Calculated properties

1. tetragonal Hg4MgS8Zn3 (space group P-4), light: 638, lifetime: 1, gap: HSE06, bands: semilocal: a photovoltaic cell's simulation (drift-diffusion, with HSE06's gap and AMSET on r2SCAN's bands) PCE under a 638 nm laser 51.8 %, Voc under 638 nm laser irradiation 1.39 V, short-circuit current density Jsc normalized to laser irradiance at 638 nm 452 mA/W, fill factor (FF) under a 638 nm laser 83 %
2. Ba4Sb2Te (space group I-42d), light: 638, lifetime: 1, gap: G0W0, bands: semilocal: a photovoltaic cell's simulation (drift-diffusion, with G0W0's gap and AMSET on r2SCAN's bands) PCE under a 638 nm laser 51.3 %, Voc under 638 nm laser irradiation 1.31 V, short-circuit current density Jsc normalized to laser irradiance at 638 nm 476 mA/W, fill factor (FF) under a 638 nm laser 82 %
3. monoclinic Al3Cu2GaP2Se4 (space group C2), light: 638, lifetime: 1, gap: HSE06, bands: semilocal: a photovoltaic cell's simulation (drift-diffusion, with HSE06's gap and AMSET on r2SCAN's bands) PCE under a 638 nm laser 44.9 %, Voc under 638 nm laser irradiation 1.34 V, short-circuit current density Jsc normalized to laser irradiance at 638 nm 455 mA/W, fill factor (FF) under a 638 nm laser 74 %
4. orthorhombic HgS2Zn (space group Pna2_1), light: 638, lifetime: 1, gap: HSE06, bands: semilocal: a photovoltaic cell's simulation (drift-diffusion, with HSE06's gap and AMSET on r2SCAN's bands) PCE under a 638 nm laser 52.4 %, Voc under 638 nm laser irradiation 1.33 V, short-circuit current density Jsc normalized to laser irradiance at 638 nm 475 mA/W, fill factor (FF) under a 638 nm laser 83 %
5. orthorhombic Ca2PbTe3 (space group Immm), light: 638, lifetime: 1, gap: HSE06, bands: semilocal: a photovoltaic cell's simulation (drift-diffusion, with HSE06's gap and AMSET on r2SCAN's bands) PCE under a 638 nm laser 55.8 %, Voc under 638 nm laser irradiation 1.27 V, short-circuit current density Jsc normalized to laser irradiance at 638 nm 513 mA/W, fill factor (FF) under a 638 nm laser 86 %
6. orthorhombic BiS3Sb (space group Pnma): a photovoltaic cell's simulation (drift-diffusion, with HSE06's gap and AMSET on r2SCAN's bands) PCE under a 638 nm laser 34.4 %, fill factor (FF) under a 638 nm laser 80 %, short-circuit current density Jsc normalized to laser irradiance at 638 nm 491 mA/W, Voc under 638 nm laser irradiation 0.88 V
7. tetragonal Sb2Sr4Te (space group I-42d), light: 638, lifetime: 1, gap: HSE06, bands: semilocal: a photovoltaic cell's simulation (drift-diffusion, with HSE06's gap and AMSET on r2SCAN's bands) PCE under a 638 nm laser 39.0 %, Voc under 638 nm laser irradiation 1.25 V, short-circuit current density Jsc normalized to laser irradiance at 638 nm 452 mA/W, fill factor (FF) under a 638 nm laser 69 %
8. tetragonal CuGa3P2S2 (space group P-4m2), light: 638, lifetime: 1, gap: HSE06, bands: semilocal: a photovoltaic cell's simulation (drift-diffusion, with HSE06's gap and AMSET on r2SCAN's bands) PCE under a 638 nm laser 46.0 %, Voc under 638 nm laser irradiation 1.39 V, short-circuit current density Jsc normalized to laser irradiance at 638 nm 442 mA/W, fill factor (FF) under a 638 nm laser 75 %
9. orthorhombic As2Ba4Te (space group Pnma): a photovoltaic cell's simulation (drift-diffusion, with HSE06's gap and AMSET on r2SCAN's bands) PCE under a 638 nm laser 36.2 %, fill factor (FF) under a 638 nm laser 75 %, short-circuit current density Jsc normalized to laser irradiance at 638 nm 401 mA/W, Voc under 638 nm laser irradiation 1.20 V
10. triclinic AlCu4In3Se8 (space group P1): a photovoltaic cell's simulation (drift-diffusion, with HSE06's gap and AMSET on r2SCAN's bands) PCE under a 638 nm laser 27.4 %, fill factor (FF) under a 638 nm laser 79 %, short-circuit current density Jsc normalized to laser irradiance at 638 nm 488 mA/W, Voc under 638 nm laser irradiation 0.71 V